{"formula": "Pb3SnSe2Te2", "sg": "Cm", "case": "(010)-oriented surface, 4.4 Å thin film", "xc": "r2SCAN+rVV10+SOC", "remark": "doubtful: it includes the strain energy of another functional's geometry", "surface energy γ [J/m²]": 0.30}
{"formula": "MgAg2SiSSe3", "sg": "Cm", "case": "(010)-oriented surface, 8.1 Å thin film", "xc": "r2SCAN", "surface energy γ [J/m²]": 0.45}
{"formula": "Zr6Zn5In", "sg": "Immm", "case": "(001) surface, 6.5 Å film", "xc": "SevenNet-l3i5 (machine-learned potential)", "surface energy γ [J/m²]": 1.19}
{"formula": "CdZnS2", "sg": "Pmn21", "case": "(110) surface, 6.8 Å film", "xc": "r2SCAN", "surface energy γ [J/m²]": 0.41}
{"formula": "chromium disilicide", "sg": "Fddd", "case": "(001)-oriented surface, 10.5 Å thin film", "xc": "LAK", "remark": "doubtful: it includes the strain energy of another functional's geometry", "surface energy γ [J/m²]": 1.37}
{"formula": "Lu2Te3", "sg": "R-3", "case": "(11-20) surface, 3.7 Å film", "xc": "PBEsol", "surface energy γ [J/m²]": 0.68}
{"formula": "ordered PbS0.2Se0.6Te0.2", "sg": "I4mm", "case": "(100)-oriented surface, 8.7 Å thin film", "xc": "rMS-RPBEl", "remark": "doubtful: it includes the strain energy of another functional's geometry", "surface energy γ [J/m²]": 0.13}
{"formula": "In2GeSTe2", "sg": "I4mm", "case": "(110) surface, 5.9 Å film", "xc": "LDA", "remark": "doubtful: it includes the strain energy of another functional's geometry", "surface energy γ [J/m²]": 0.29}
{"formula": "calcium pyrotantalate", "sg": "C2/m", "case": "(110)-oriented surface, 10.9 Å thin film", "xc": "PET-MAD-S 1.6 (machine-learned potential)", "surface energy γ [J/m²]": 0.88}
{"formula": "TiAl2", "sg": "P6_3/mmc", "case": "(10-10)-oriented surface, 13.2 Å thin film", "xc": "r2SCAN", "surface energy γ [J/m²]": 1.65}
{"formula": "NbW8", "sg": "I4/mmm", "case": "(100)-oriented surface, 19.0 Å thin film", "xc": "HSE06", "remark": "doubtful: it includes the strain energy of another functional's geometry", "surface energy γ [J/m²]": 4.59}
{"formula": "FrRbCu2Te2", "sg": "Cm", "case": "(010)-oriented surface, 4.3 Å thin film", "xc": "r2SCAN", "surface energy γ [J/m²]": 0.41}
{"formula": "LaAgOSe", "sg": "P4/nmm", "case": "(100)-oriented surface, 8.2 Å thin film", "xc": "r2SCAN", "surface energy γ [J/m²]": 0.87}
{"formula": "CoPdNi2", "sg": "P4/mmm", "case": "(110)-oriented surface, 7.3 Å thin film", "xc": "r2SCAN", "surface energy γ [J/m²]": 2.10}
{"formula": "PtSnSe", "sg": "Pca2_1", "case": "(100)-oriented surface, 6.3 Å thin film", "xc": "PET-OMat-S (machine-learned potential)", "surface energy γ [J/m²]": 0.68}
{"formula": "LaNb2Al4", "sg": "I4/mmm", "case": "(100)-oriented surface, 10.5 Å thin film", "xc": "PET-MAD-S 1.6 (machine-learned potential)", "surface energy γ [J/m²]": 1.70}
{"formula": "In2GaTe3", "sg": "I4/mmm", "case": "(100) surface, 4.3 Å film", "xc": "r2SCAN", "surface energy γ [J/m²]": 0.18}
{"formula": "V3Mo8", "sg": "C2/m", "case": "(100)-oriented surface, 14.1 Å thin film", "xc": "HSE06", "remark": "doubtful: it includes the strain energy of another functional's geometry", "surface energy γ [J/m²]": 3.50}
{"formula": "ordered Rb0.5K2.5P", "sg": "P3m1", "case": "(11-20)-oriented surface, 11.3 Å thin film", "xc": "r2SCAN", "surface energy γ [J/m²]": 0.27}
{"formula": "CaAl2Se4", "sg": "I422", "case": "(100)-oriented surface, 11.2 Å thin film", "xc": "HSE06", "surface energy γ [J/m²]": 0.14}
{"formula": "TaNb2", "sg": "Cmmm", "case": "(010) surface, 13.9 Å film", "xc": "HSE06", "remark": "doubtful: it includes the strain energy of another functional's geometry", "surface energy γ [J/m²]": 2.49}
{"formula": "ZrTi5C6", "sg": "C2/m", "case": "(010) surface, 13.9 Å film", "xc": "PET-MAD-S 1.6 (machine-learned potential)", "surface energy γ [J/m²]": 3.97}
{"formula": "La3Cu2Zn", "sg": "P4/mmm", "case": "(110) surface, 5.1 Å film", "xc": "r2SCAN+D4+SOC", "remark": "doubtful: it includes the strain energy of another functional's geometry", "surface energy γ [J/m²]": 0.93}
{"formula": "Ge3SeTe2", "sg": "P3m1", "case": "(11-20)-oriented surface, 10.2 Å thin film", "xc": "BEEF-vdW", "remark": "doubtful: it includes the strain energy of another functional's geometry", "surface energy γ [J/m²]": 0.35}